Computed values

With GGA-PBEsol, we obtain for HfNZr<sub>2</sub> (Immm) a DOS within ~0.2 eV of E<sub>F</sub> of 0.577 states/eV per atom, a mean magnitude of the group velocity on the Fermi surface of 3.698 10⁵ m/s, a Voigt–Reuss–Hill shear modulus of 54.46 GPa, a polycrystalline Young's modulus (Hill) of 145.3 GPa, a Voigt-Reuss-Hill Poisson ratio ν<sub>VRH</sub> of 0.334 and a polycrystalline longitudinal sound velocity of 4.974 km s⁻¹. With LDA, we obtain for OSn<sub>2</sub>Ti<sub>6</sub> (Fm-3m) a DOS within ~0.2 eV of E<sub>F</sub> of 1.283 states/eV per atom.